Computed values

crystal; space group; system; method; theoretical bandgap energy [eV]
SrCaI4; P2/m; +1% biaxial strain in the (100) plane; HSE06+D3; 4.68